1. AlSrO3 in No. 221: r2SCAN rms Fermi velocity 2.75 10⁵ m/s, unscreened plasma frequency along a 3.02 eV, plasma frequency ω_p along b 3.02 eV, unscreened plasma frequency along c 3.02 eV